DFT results

polar o-ZrO2 co-doped on the cation sublattice with La (6.25%) and Ta (6.25%), in-plane cell vectors of the polar phase's (001) plane scaled by 0% biaxial strain, own orientation of lowest energy, one special quasi-random Zr28La2Ta2O64 cell by r2SCAN+rVV10 -> effective coordination number around La 6.9, mean bond length around La 2.376 Å, effective coordination number around Zr 6.7, mean bond length around Zr 2.148 Å, effective coordination number around Ta 6.5, mean bond length around Ta 2.044 Å
Hf0.5Zr0.5O2 in the monoclinic P21/c phase, La substituting on 3.12% of cation sites and H on 1.56% of anion sites, zero pressure, one Zr16Hf15LaO63H SQS by r2SCAN+rVV10 -> effective coordination number around La 6.6, mean bond length around La 2.330 Å, effective coordination number around Hf 6.7, mean bond length around Hf 2.127 Å, effective coordination number around Zr 6.7, mean bond length around Zr 2.141 Å
nonpolar orthorhombic Pbcn Hf0.5Zr0.5O2 co-doped with 3.12% La on the cation sublattice and 1.56% F on the anion sublattice, zero pressure, one Zr16Hf15LaO63F SQS by r2SCAN+rVV10 -> effective coordination number around La 6.2, mean bond length around La 2.366 Å, effective coordination number around Hf 5.8, mean bond length around Hf 2.082 Å, effective coordination number around Zr 5.7, mean bond length around Zr 2.096 Å
centrosymmetric orthorhombic (Pbcn) HfO2 with La dopants on 6.25% of the metal sites and dopant-compensating vacancies on 1.56% of the O sites, in-plane cell vectors of the polar phase's (001) plane scaled by -1% biaxial strain, own orientation of lowest energy, one special quasi-random Hf30La2O63 cell by r2SCAN+rVV10 -> effective coordination number around La 6.1, mean bond length around La 2.387 Å, effective coordination number around Hf 5.7, mean bond length around Hf 2.082 Å, effective coordination number around O 2.8, mean bond length around O 2.088 Å
La-doped antipolar orthorhombic Pbca Hf0.5Zr0.5O2 with 12.5% La on the cation sites and 3.12% charge-compensating O vacancies on the O sites, in-plane cell vectors of the polar phase's (001) plane scaled by -2% biaxial strain, own orientation of lowest energy, one special quasi-random Hf14Zr14La4O62 cell by r2SCAN+rVV10 -> effective coordination number around La 7.0, mean bond length around La 2.421 Å, effective coordination number around Hf 6.6, mean bond length around Hf 2.127 Å, effective coordination number around Zr 6.5, mean bond length around Zr 2.138 Å